We ran HSE06 on a gallium vacancy near the interface of HfO$_2$ with the (0001) surface of GaN (depth 0.9 Å in GaN, interface 1 = Ga-polar (0001) GaN meeting HfO$_2$, 3 N + 1 O nearest neighbours) (remark: one site in one model; this method missed its lab check) and found that its U_eff (q = -2) is 0.43 eV.